Simulation summary

HSE06 (relaxed in HSE06) run on H interstitial in amorphous In-Ga-Mg-O (In:Ga:Mg = 1:1:1), EF at the CBM, referenced to ½H₂ (remark: a learned potential made the glass; not checked against measurements) finished: standard deviation across samples of the minimum formation energy over all sites, charge +1 = 0.24 eV, s.d. across samples of the lowest-energy-site defect formation energy (charge state -1, hydride-only data for charge state -1) = 0.08 eV
r2SCAN+rVV10 run on layered hexagonal (held flat) GaN with Ca on 16.7% of the cation sites and Si on 16.7% of the cation sites, clamped to the wurtzite phase's (0001) plane at +2% biaxial strain, one quasi-random Ga32Ca8Si8N48 cell (remark: the same calculation in HSE06 missed its lab check) finished: calculated Eg (counting any defect levels) = 1.53 eV
LDA run on ZrO₂ (Pca2₁) doped with Ce at 12.5% of the cation sublattice, Zr₂₈Ce₄O₆₄ SQS (one configuration), (001) film strained biaxially by 0%, collective polarization reversal, anions crossing the cation planes, Pbcm-mediated (remark: not checked against measurements) finished: energy barrier for polarization reversal = 136.1 meV per formula unit, ΔE between final and initial polarization states, E_final − E_initial, with dopants kept on their original sites = -0.2 meV per formula unit, spontaneous polarisation along c, taken as half the switched charge = 71.8 μC cm⁻²
r2SCAN on HSE06 geometries run on argutite (germanium dioxide), substitutional Tc impurity at the Ge site (TcGe), charge 0, spin 3/2, about D2h symmetry finished: total spin population on the Ge atoms = 0.06 electrons, total spin population on the O atoms = 0.63 electrons, total spin population on the Tc atoms = 2.31 electrons
r2SCAN ΔSCF run on amorphous gallium zinc oxide with an atomic Ga:Zn ratio of 1:2, Zn atom (with a share of the trapped electrons; neighbours O at 1.96, 1.99 and 2.07 Å; nearest metal Ga at 2.55 Å; 1.65 Å from the defect) at an O vacancy (charge 0; the missing O was bonded to 1 Ga and 3 Zn; nearest metals Ga at 1.4 Å, Zn at 1.6 Å, Zn at 2.2 Å, Zn at 2.3 Å and Zn at 3.2 Å) (remark: not checked against measurements; a learned potential made the glass) finished: Zn 2p core-level shift (CLS) from the mean Zn binding energy in the pristine film = -0.46 eV
DD-r2SCAN run on wurtzite aluminum nitride [No. 186], substitutional Hf impurity at the Al site complexed with a N monovacancy (HfAl–VN), lowest formation energy configuration for each q (remark: not checked against measurements) finished: (-1/0) acceptor level above the valence band = 4.90 eV, pressure derivative of the (0/-1) level position above the valence-band maximum = 8 meV/GPa, rate of change with pressure of EC − ET for the (0/-1) level = 36 meV/GPa
harmonic transition-state theory on r2SCAN+rVV10//rev-vdW-DF2 run on Si₂H₆* dissociation to SiH₃SiH₂* + H* on the (101̄2) face of Si-terminated NbSi₂ carrying 7.8 CH₃ per nm², A = 1.53 nm² (remark: the same calculation in rev-vdW-DF2 missed its lab check on clean surfaces' barriers; the surface itself rearranges; the layer rearranges into a higher form than its reference, and a lower one may exist; may include a further rebuilding of the surface; any barrier to entering the layer is left out; only an estimate, as no saddle converged) finished: log10 of the probability of reaction per impinging gas molecule at 300 °C, provided the layer does not block it = -2.8
PBEsol on HSE06 geometries run on 4H-silicon carbide, substitutional S impurity at the C site complexed with a Si monovacancy (SC–VSi), 4H polytype, charge 0, spin 1, on the hexagonal site of C and the hexagonal site of Si, about Cs symmetry, nucleus: Si with 4 C at 1.82 to 1.92 Å, 3.69 Å from the atom with the most spin, mean of 2 alike (remark: the isotropic part lacks core polarization) finished: Fermi-contact hyperfine coupling a for silicon-29 = 7.72 MHz, ²⁹Si dipolar hyperfine coupling T (A∥ = a_iso + 2T) = -0.46 MHz